Ag2TaSbO6 (Imma), (010) face; DFT (r2SCAN); surface energy 1.13 J/m²
Na4CdO3 (P2_1/c), (001) face; r2SCAN+rVV10; surface energy 0.68 J/m²
RbBe2(BO3)F2 (R32), (10-17) face; DFT (r2SCAN); surface energy 0.55 J/m²
CsCl-type TiRe, (310) face; DFT (r2SCAN); surface energy 3.03 J/m²
AgCuFe2Te4 (I-4), (102) face; r2SCAN+rVV10; surface energy 0.45 J/m²
LiBaSr2Sc2GaAs2O5 (Cmme), (010) surface; DFT (r2SCAN) (remark: may be polar); surface energy 1.12 J/m²
CrTa17N9 (P1), (1-10) face; DFT (r2SCAN); surface energy 2.85 J/m²
Tl4In2Se5 (P31m), (10-12) face; r2SCAN+rVV10 (remark: perhaps lowered by a distortion); surface energy 0.39 J/m²